r2SCAN+rVV10 gives half-Heusler RhThSb(111) (terminated by Th over Rh, from the bulk band edges) a conduction band minimum below the vacuum level of 2.08 eV.

HSE06 hybrid DFT gives V2SrO6(001) (Pnma, #62) (terminated by O over O and VO, from the bulk band edges) a conduction band minimum below the vacuum level of 3.94 eV.

r2SCAN meta-GGA gives the (01-12) surface of 15R-ZnS (R3m) (ending in half a plane of Zn over S, Zn, S and Zn, from the bulk band edges) a conduction band minimum below the vacuum level of 3.77 eV. In the lab, ZnS (zincblende, F-43m) shows an electron affinity of 3.9 eV.

HSE06 hybrid DFT gives MnO5S(11-1) (C2/c, #15) (terminated by O over O and O, from the bulk band edges) a conduction band minimum below the vacuum level of 7.38 eV.

HSE06 hybrid DFT gives MnSiO3(010) (Pbcn, #60) (terminated by MnO2 over Mn, from the bulk band edges) a conduction band minimum below the vacuum level of 2.47 eV.

HSE06 hybrid DFT gives SnF4(001) (I4/mmm, #139) (terminated by a half layer of F over SnF2, from the bulk band edges) a conduction band minimum below the vacuum level of 6.91 eV.

r2SCAN meta-GGA predicts that InMgAg2F7(013) (Imma, #74) (terminated by 3 F over Ag3In, from the bulk band edges) has a conduction band minimum below the vacuum level of 4.50 eV.

HSE06 hybrid DFT gives the (010) surface of Pr6RuBr10 (P-1) (ending in Br over Br and Pr, from the bulk band edges) (remark: 4f levels left out) a conduction band minimum below the vacuum level of 3.47 eV.

HSE06 hybrid DFT gives ReOF4(100) (C2/c, #15) (terminated by 2 F over OF, from the bulk band edges) a conduction band minimum below the vacuum level of 5.22 eV.

HSE06 hybrid DFT gives SrBaSiS4(010) (P2_1/m, #11) (terminated by a half layer of S over BaSrSiS2, from the bulk band edges) a conduction band minimum below the vacuum level of 2.62 eV.

r2SCAN+rVV10 predicts that Tl2Se3(001) (C2/c, #15) (terminated by a half layer of Se over Se and Tl, from the bulk band edges) has a conduction band minimum below the vacuum level of 3.99 eV.

r2SCAN+U predicts that VZrBa2O6(110) (I4/mmm, #139) (terminated by Ba2O2 over ZrVO4, from the bulk band edges) has a conduction band minimum below the vacuum level of 1.51 eV.